DFT results

DD-PBE0 on HSE06 geometries gives Rh<sub>Sn</sub> in rutile SnO<sub>2</sub> (charge +1, spin 1, about D2h symmetry, nucleus: Sn with 6 O at 2.05 to 2.10 Å, 3.2 Å from the atom with the most spin, mean of 2 alike) (remark: the isotropic part lacks core polarization) an isotropic ¹¹⁹Sn hyperfine coupling constant A<sub>iso</sub> of 51.7 MHz and a ¹¹⁹Sn dipolar hyperfine coupling T (A∥ = a<sub>iso</sub> + 2T) of 0.63 MHz. r²SCAN on HSE06 geometries predicts that N<sub>As</sub>–Sn<sub>Ga</sub> in GaAs (charge 0, spin 1/2, about C3v symmetry, nucleus: Sn with 1 N at 2.37 Å and 3 As at 2.67 to 2.68 Å, part of the defect, 2.37 Å from the atom with the most spin) (remark: a mean over unlike nuclei or directions; the isotropic part lacks core polarization) has an isotropic ¹¹⁹Sn hyperfine coupling constant A<sub>iso</sub> of -8784 MHz and a ¹¹⁹Sn dipolar hyperfine coupling T (A∥ = a<sub>iso</sub> + 2T) of -23.2 MHz. r²SCAN on HSE06 geometries gives Sn<sub>Ga</sub>–V<sub>N</sub> in GaN (charge +1, spin 1/2, about C1 symmetry, nucleus: Sn with 3 N at 2.10 to 2.13 Å, part of the defect, 3.04 Å from the atom with the most spin) (remark: the isotropic part lacks core polarization) an isotropic ¹¹⁹Sn hyperfine coupling constant A<sub>iso</sub> of -1274 MHz and a ¹¹⁹Sn dipolar hyperfine coupling T (A∥ = a<sub>iso</sub> + 2T) of -115 MHz. r²SCAN on HSE06 geometries gives Sn<sub>Hf</sub>–N<sub>i</sub> in baddeleyite-type HfO<sub>2</sub> (charge 0, spin 1/2, about C1 symmetry, nucleus: Sn with 5 O at 2.02 to 2.14 Å and 1 N at 2.09 Å, part of the defect, 2.09 Å from the atom with the most spin) (remark: the isotropic part lacks core polarization) an isotropic ¹¹⁹Sn hyperfine coupling constant A<sub>iso</sub> of 269 MHz and a ¹¹⁹Sn dipolar hyperfine coupling T (A∥ = a<sub>iso</sub> + 2T) of 6.22 MHz. PBEsol on HSE06 geometries predicts that O<sub>C</sub>–Sn<sub>C</sub> in C [Fd-3m, cubic] (charge -1, spin 1/2, about C1 symmetry, nucleus: Sn with 1 O at 1.84 Å and 7 C at 1.92 to 2.56 Å, part of the defect, 2.52 Å from the atom with the most spin) (remark: the isotropic part lacks core polarization) has an isotropic ¹¹⁹Sn hyperfine coupling constant A<sub>iso</sub> of 146 MHz and a ¹¹⁹Sn dipolar hyperfine coupling T (A∥ = a<sub>iso</sub> + 2T) of -7.08 MHz.